Simulation summary

single interstitial In atom in a-Zr2Al2O7, q = +3, average of the lowest-energy sites of the cells / r2SCAN meta-GGA (remark: this method missed its lab check; a learned potential made the glass) / dNN of In: 2.06 Å
AsB [No. 216], In substituting for B at the As core of a 90° Shockley partial, Burgers vector 1/6⟨112⟩, line along ⟨110⟩, glide plane (111), core structure: glide set, with the double-period reconstruction, one defect per 13.5 Å of line / r2SCAN meta-GGA / d_min(In–X) in bulk, X = any neighboring atom, charge state 0: 2.41 Å / Löwdin charge of In in the bulk, charge state 0: 0.17 e / relaxation volume Ω_rel in the bulk for charge state 0: 24.1 Å3
Si [Fd-3m], In on Si's site at the Frank partial of vacancy type, Burgers vector 1/3⟨111⟩, line along ⟨110⟩, fault plane (111), core structure: 5/7 ring, with every atom fourfold, one defect per 15.4 Å of line / r2SCAN meta-GGA / d_min(In–X) in bulk, X = any neighboring atom, charge state -1: 2.51 Å / Löwdin charge of In in the bulk, charge state -1: -0.07 e
Ta [No. 229], indium replacing tantalum at the pure edge (1/2)⟨111⟩ dislocation, Burgers vector b = 1/2⟨111⟩, ξ = ⟨112⟩, glide on (110), linear defect density of 1 per 8.0 Å / DFT (PBEsol) / shortest interatomic distance to In at the core: 2.88 Å / Löwdin atomic charge of In at the dislocation core: -0.76 e / distance of the lowest-energy site from the dislocation core centre: 1.9 Å / excess Voronoi volume of the lowest-energy site, evaluated in the undecorated dislocation core: 11.5 %